Computed values

Calculations on Li8Ag (I4/mmm) (spin-orbit: if heavy) with anisotropic Eliashberg theory in r2SCAN yield an anisotropic Eliashberg T_c (r2SCAN, with any spin-orbit correction) of 0.5 K.

Calculations on tetragonal GaZn2CuS4 (#82) with r2SCAN, of the electrons alone, at long wavelengths yield an optical anisotropy Δn of 0.030 and a refractive index n of 2.502.

With r2SCAN, we obtain for trigonal NbSc2N3 (#164) a V/N of 11.0 Å³/atom.

With r2SCAN+rVV10, we obtain for BaIn2Bi (Cmcm) a ΔE_f of -0.57 eV atom⁻¹.

With HSE06, we obtain for cinnabar-type HgSe (P3221) a calculated minimum direct band gap of 1.49 eV. In the lab, HgSe (F-43m) shows a band gap of 0.0 eV (zero-gap material).

Calculations on trigonal AlInAg2O4 (#164) with PBEsol, with HSE06's band energies yield an n-type weighted mobility μ_n(m_d*/m_0)^(3/2) of 70 cm²/Vs and an electron mobility along the c axis of a tetragonal, trigonal or hexagonal crystal of 370 cm²/Vs.

Calculations on a (0001)-oriented rhombohedral Ga2CaS4 surface (#166) with r2SCAN+rVV10 yield a surface energy per unit area of 0.13 J m-2.

Calculations on Ho2Mg (I4/mmm) with r2SCAN+rVV10 yield a compression modulus of 42 GPa.

With r2SCAN, we obtain for Mn6Ga2C (P4/mmm) a volumetric mass density of 6.69 g/cc, a ΔE vs. competing phases of 1 meV atom⁻¹, an atomisation energy per atom of 3.79 eV atom⁻¹ and a D(E_F) of 0.50 per eV per atom.

Calculations on orthorhombic CuRu4Ta3 (#47) with revTPSS yield a V/N of 14.8 Å³/atom.

With HSE06, we obtain for monoclinic TaNaN2 (#8) (remark: without LO-TO splitting) a highest Γ-point phonon frequency of 691 1/cm.

Calculations on rutile SnO2 (gap: G0W0, wavelength: 589, thickness: 500) with an independent-particle absorption spectrum (r2SCAN, shifted to G0W0's gap) yield a calculated absorption onset offset E_onset − E_g of 0.78 eV, a real refractive index (589 nm) of 1.94 and a birefringence at a wavelength of 589 nm of 0.075. In experiments on it, the refractive index is 2 (rutile, approximate) and the size of the birefringence is 0.0973 (cassiterite, at 578 nm, 289 K).